Computed values

| Formula | Symmetry | Case | Method | Remark | Result |
|---|---|---|---|---|---|
| La3UAs4 | Pm-3m, no. 221 | - | r2SCAN+SOC | doubtful: it includes the strain energy of another functional's geometry | mixing energy relative to UAs and LaAs in the Fm-3m structure 70.05 meV per atom |
| TiNbGaC | P6_3mc, no. 186 | - | HSE06 | - | N(E) within ~0.4 eV of E_F 0.243 states/eV per atom; isotropic shear modulus μ (Hill approximation) 124.2 GPa; aggregate Young's modulus Y (VRH) 302.9 GPa; second-order elastic constant C11 351.9 GPa; second-order elastic constant C12 103.0 GPa; second-order elastic constant C13 104.1 GPa |
| LuZn2 | Imma, no. 74 | (110) surface plane, thickness t = 7.3 Å | HISS | - | N(E) within ~0.2 eV of E_F 0.397 states/eV per atom |
| CoNi | - | (001) film, about 8 Å thick ({10-11} on the underlying hexagonal axes) | OFR2 | - | N(E) within ~0.2 eV of E_F 1.095 states/eV per atom; spin polarisation of the electronic states near the Fermi level -72.96 %; highest spin magnetic moment among all atomic sites 1.805 μ_B |
| Ba6O5F | C2/m, no. 12 | (010) surface plane, thickness t = 17.4 Å | HISS | - | WF 2.47 eV |
| Ca3SnO | P4/mmm, no. 123 | - | PBEsol | - | E_form -1.71 eV/atom |
| Si2C | I4_1/amd, no. 141 | - | LDA+SOC | - | N(E) within ~0.4 eV of E_F 0.241 states/eV per atom |
| MgZn3S3Se | P3m1, no. 156 | (11-20) surface plane, thickness t = 9.7 Å | HSE06 | - | ionization potential 6.54 eV |